Computed values

KZn2AlO4 in I-42m | r2SCAN+D4 | formation enthalpy -2.16 eV atom⁻¹
tetragonal BeCu2SiTe4 in I-42m | DFT-LDA (remark: doubtful: it includes the strain energy of another functional's geometry) | formation enthalpy -0.10 eV atom⁻¹
tetragonal ordered BeSn0.5Ge0.5As2 in I-4, biaxially strained by -1% in the (001) plane | DFT (r2SCAN) (remark: without LO-TO splitting) | highest phonon wavenumber at q = 0 (without LO–TO splitting) 550 cm⁻¹
rhombohedral Sr2PtSe in R-3m | MS2 | calculated lowest direct bandgap 1.334 eV
rhombohedral La2Rh in R-3m, biaxially strained by -0.8% in the (0001) plane | DFT (PBEsol) (remark: doubtful: it relaxed to a cell whose proportions differ from the given one's by over 8%) | density of states within about 0.2 eV of the Fermi energy 1.068 states/eV per atom | Fermi velocity averaged over the Fermi surface 3.689 10⁵ m/s | E_strain 0.547 meV atom⁻¹ | average in-plane stress (tensile positive) -0.329 GPa
rhombohedral Lu5C in R-3m | hybrid DFT (HSE06) | density of states within about 0.2 eV of the Fermi energy 0.904 states/eV per atom
monoclinic ordered CuAl0.5Ga0.5SSe in C2 | hybrid DFT (HSE06) | D_calc 4.545 g/cm^3 | mean nearest-neighbour (NN) spacing 2.324 Å | a-axis length 7.768 Å | lattice parameter b 10.79 Å | cell length c 5.475 Å | cell angle beta (conventional cell) 134.8 degrees
LiNbO3-type zinc metatitanate, [1-100] axis strained uniaxially by -1.6% | DFT (PBEsol) | lowest zone-center optical phonon frequency (negative if imaginary) 124.0 cm⁻¹ | mean clamped-ion dielectric constant 6.151 | orientationally averaged refractive index in the long-wavelength limit 2.480
orthorhombic SnSi2 in Imma, biaxially strained by -0.75% in the (001) plane | MACE-MPA-0 (machine-learned potential) | E_strain 0.697 meV atom⁻¹ | average in-plane stress (tensile positive) -0.604 GPa
tetragonal CuHg2InSe4 in I-42m, with the lattice vectors of CuHg2GaSe4 | N12 | lowest zone-center optical phonon frequency (negative if imaginary) 30.39 cm⁻¹
monoclinic ScBi3As4O16 in P2 | hybrid DFT (HSE06) | effective mass of electrons 1.12 m₀
orthorhombic SrAu2PdGe in Imm2 | r2SCAN+SOC | calculated band gap 0.00 eV
tetragonal TaPbP in P4/nmm | hybrid DFT (HSE06) | cell volume per atom 19.9 A^3/atom
Na4BaSr3As4 in P-43m | DFT (r2SCAN) | D_calc 3.420 g/cm^3 | mean nearest-neighbour (NN) spacing 3.127 Å | a-axis length 7.271 Å | average distance from Sr to its 4 nearest neighbors 3.127 Å | average distance from Ba to its 4 nearest neighbors 3.216 Å
rhombohedral HfMo4 in R-3m | PET-OMat-S (machine-learned potential) (remark: without LO-TO splitting) | highest phonon wavenumber at q = 0 (without LO–TO splitting) 230 cm⁻¹
tetragonal ordered Cs0.5K0.5NaSe in P4mm | MS0 | formation enthalpy -1.21 eV atom⁻¹